DFT results

dehydrated amorphous SiO2 with 1.4 free OH groups per nm² and strained, exposed Si atoms, reaction SiMe3(NMe2) → SiMe3* + NMe2* (opening one of the surface's Si-O bonds; SiMe3(NMe2) = (dimethylamino)trimethylsilane), 1.45 nm² supercell / r2SCAN+rVV10 (remark: an unconfirmed saddle; one patch of a glass that a learned potential made; the slab has a lower form) / Bader charge of the reacting O atom at the transition state -1.63 e / Bader charge of the reacting N atom at the transition state -1.58 e
wurtzite-phase GaN, unstrained / r2SCAN+rVV10 / mean Bader charge of Ga 1.67 e / mean Bader charge of N -1.67 e